Computed values

Calculations on La2TiPt4Sn3 (P-4m2) with r2SCAN yield a states at the Fermi level per eV per atom of its element (La 5d) of 0.84, a states at the Fermi level per eV per atom of its element (La 4f) of 0.095, a states at the Fermi level per eV per atom of its element (Ti 3d) of 1.06, a states at the Fermi level per eV per atom of its element (Pt 5d) of 0.28, a states at the Fermi level per eV per atom of its element (Sn 5s) of 0.032 and a states at the Fermi level per eV per atom of its element (Sn 5p) of 0.42.

Calculations on NiSiSb (P21/c) with r2SCAN yield a permittivity at 633 nm (ε1) of 13 and a permittivity at 633 nm (ε2) of 39.

With r2SCAN, we obtain for Sc3Co2Ga9 (Immm) a mean Bader charge (Sc) of 1.50 e, a mean Bader charge (Co) of -0.45 e and a mean Bader charge (Ga) of -0.40 e.

With r2SCAN, we obtain for Ti3Ni2In3 (P-62m) a bulk modulus of 123 GPa.

Calculations on ZrPdAl (P-62m) with r2SCAN yield a mean interband ε2 from 800 to 2500 nm of 32.

Calculations on Y2Pd2B2CN (P4mm) with r2SCAN yield a shear modulus of 86.2 GPa, a Young's modulus of 221 GPa, a Poisson ratio of 0.28, a density of 6.86 g/cm³, a hydrostatic bulk modulus of 168 GPa and a universal anisotropy index of 0.31.

Calculations on Sr2MgSe3 (Pnma) with HSE06 yield a computed least direct gap of 3.10 eV and a computed band gap with spin-orbit coupling of 3.03 eV.

With r2SCAN, we obtain for Li4TeS (P4/mmm) an energy above hull of 45 meV/atom, a cohesive energy of 3.23 eV/atom, a density of 2.73 g/cm³ and a formation energy with spin-orbit coupling of -1.304 eV/atom.

Calculations on Fe2Pd3 (Cmcm) with r2SCAN yield an electrons per atom (filled shells, Fe 3d) of 6.4, a band centre from the Fermi level (filled shells, Fe 3d) of -3.80 eV, an electrons per atom (filled shells, Pd 4d) of 9.4 and a band centre from the Fermi level (filled shells, Pd 4d) of -3.33 eV.

Calculations on Y4Ag2AuGa (R-3m) with r2SCAN yield a states at the Fermi level of 0.64 per eV per atom.

With r2SCAN, we obtain for Os2B3 (P63/mmc) an absorption of a small sphere in water (400 to 700 nm) of 9.1 μm²/μm³ and an absorption of a small sphere in water (700 to 1350 nm) of 8.7 μm²/μm³.

With r2SCAN, we obtain for Nb7Fe6B8 (P6/m) a states at the Fermi level of 0.31 per eV per atom.